Computed values

| Crystal | Symmetry | Case | Functional | Remark | Result |
|---|---|---|---|---|---|
| InGaZnO4 | P2/m | vacancy of Ga, Ga and Zn ordered in rows, charge -2, spin 1/2, about Cs symmetry, nucleus: In with 6 O at 2.09 to 2.25 Å, 4.81 Å from the atom with the most spin, mean of 2 alike | r²SCAN on HSE06 geometries | this charge is never the stable one; a lower, rearranged state exists; the state is in doubt | NQCC of ¹¹⁵In 184 MHz; spin density integrated over the atom's Voronoi cell 0.000 electrons |
| Rh(111) (clean surface) | - | Br atom (in BrSi; bonded to Si) of reacted SiBr4 (split into BrSi (on Rh) and 3 × Br (on Rh)), 1.01 nm⁻² coverage | RPBE ΔSCF on r²SCAN+rVV10 geometries | its lab check passed, but had no case like this; other products may be lower | BE(Br 3d5/2) relative to the Fermi edge with single-line experimental calibration 69.40 eV |
| hydroxylated α-cristobalite SiO₂(101) (single silanols, 4.9 OH/nm²) | - | C atom (in C6H17HfN2O; bonded to 3 H and C; one of 2 alike) of the adsorbed product of the step O-Hf(NEtMe)3* + H2O → O-Hf(NEtMe)2(OH)* + HNEtMe (earlier: Hf(NEtMe)4 binds at O-H and loses NEtMe as HNEtMe), 0.61 nm⁻² coverage | PBEsol ΔSCF on r²SCAN+rVV10 geometries | its lab check passed, but had no case like this; the product may have lower forms | C 1s core-level binding energy (CLBE, from the surface's pre-adsorption vacuum level, aligned to one measured peak) 289.68 eV |
| alpha-Al₂O₃ | - | H–Mg complex (Hᵢ–Mg_Al), lowest formation energy configuration for each q | r2SCAN meta-GGA | the supercell may bias an open shell's anisotropy; not checked against measurements | lowest diagonal component of the elastic dipole tensor in its principal axes, for charge state +2 and a Fermi level at the valence band edge (positive if it swells the crystal) 9.3 eV; elastic dipole tensor, middle principal component, q = +2, EF at VBM, positive if the defect expands the lattice 11.7 eV; largest elastic dipole eigenvalue at charge +2, Fermi energy at the valence-band maximum (positive if the lattice expands) 24.6 eV |
| fluorinated HfO₂(1̄11) (monoclinic, rearranged, with F) following O → 2 F substitution at 0.8 sites/nm² | - | removal of one surface atom as HfF4(g), A = 1.31 nm² per surface cell | rev-vdW-DF2//r²SCAN+rVV10 | not checked against measurements; a rebuilt layer, which a real surface needn't reach; an upper bound | E_removal (easiest site found, any ligands from the surface) 2.22 eV |
| elementary step CH₂CHO* + * → CH₂CO* + H* on Ru(0001) | - | - | rev-vdW-DF2 | not checked against measurements | surface reaction energy ΔE, each adsorbate in its own cell -0.29 eV |
| Ir(MeCp)(cod) adsorbed on Ir(211) precovered with 7.7 O per nm² | - | 1.82 nm² cell, cod: 1,5-cyclooctadiene | rev-vdW-DF2 | this method missed its lab check on clean surfaces; an adsorbed state may be short-lived; it binds differently on the clean surface | coverage-induced change in adsorption energy from the clean surface (positive if weaker) 2.03 eV |
| Si₃Ge (P-4m2) doped with indium to 3.8×10²⁰ cm⁻³ (1.04% of the silicon sites) | - | ordered alloy, periodic array of neutral dopants, site beside 2 Si and 2 Ge, at the undoped r2SCAN lattice, site symmetry mm2, no spin-orbit coupling | r2SCAN meta-GGA | not checked against measurements; another form is close in energy, and other methods may prefer it | hole Fermi energy (Ev − EF) with the acceptors replaced by host atoms and their holes compensated by jellium 0.187 eV |
| gaseous acac | - | name: the neutral radical of the acetylacetonato ligand | binary-encounter-Bethe (BEB) theory on Hartree-Fock orbitals with an ωB97M-V threshold | not checked against measurements | electron ionization (EI) cross-section peak energy 87 eV |
| H out-diffusion at the stepped Mo(321) surface | - | hydrogen at 1.8 atoms per nm², moving from its lowest energy minimum at depths of 2.15 to 4.3 Å to its lowest at depths up to 2.15 Å | BEEF-vdW on rescaled rev-vdW-DF2 geometries | - | energy barrier for the entire pathway, neglecting zero-point vibrational energy 0.24 eV |
| otherwise H-covered Si(001)-2×1 | - | band of the Si-Cl stretch of Cl bonded to Si (the lower in wavenumber of 2 such; 2 modes per cell) at the reacting site after the step SiH2Cl2(g) → SiH2Cl* + Cl* (at the two atoms of one dimer (bare Si and bare C)), 2.4 nm² cell | r²SCAN+rVV10 | the product may have lower forms; less sure, as it couples to atoms that were held | proportion of the band due to the named motion 63 % |
| β-Si3N4 | P63/m | As on N's site, charge -1, spin 1/2, on the N site with 3 Si at a mean 1.74 Å, about C1 symmetry, nucleus: N with 3 Si at 1.71 to 1.76 Å, 1.76 Å from the atom with the most spin | HSE06 hybrid DFT | this charge is never the stable one | isotropic hyperfine parameter A_iso of ¹⁴N 81.3 MHz; ¹⁴N dipolar HFCC A_dip (A∥ = A_iso + 2A_dip) 3.60 MHz; spin density integrated over the atom's Voronoi cell 0.098 electrons; s-projected spin magnetization within the atom's PAW sphere 0.025 electrons; local p-channel spin population (PAW-sphere projection) 0.045 electrons |
| oxidation of the In–P bond in the InP cluster model InCl₂(H₂O)-PH₂ by H₂O₂ in aqueous solution | - | stepwise oxidative pathway, 1 M etchant, 3 added explicit waters | LC-ωPBE-D3(BJ)/SMD//B3LYP-D4 | this method missed its lab check; includes the metal's uptake of water; the metal may hold too few waters | free energy of the pre-reaction complex with respect to the isolated reactants at 25 °C 13.2 kJ mol⁻¹; TS1 Gibbs energy minus the sum of the isolated reactant Gibbs energies (H transfer, T = 25 °C) 75.1 kJ mol⁻¹; Gibbs energy of the first intermediate relative to the separated reactants (with the bond whole and no new group other than water on the metal, 25 °C) 25.8 kJ/mol; G_rel of the second TS (H transfer and In–O bond formation, 25 °C, zero at the isolated reactants) 72.9 kJ mol⁻¹; ΔG(IM2) relative to isolated reactants (bond unbroken, new metal-bound group other than H₂O, T = 25 °C) 21.9 kJ mol⁻¹; Gibbs energy of the third transition state relative to the separated reactants (P-O forms, In-P breaks and O-O breaks, 25 °C) 126.0 kJ/mol |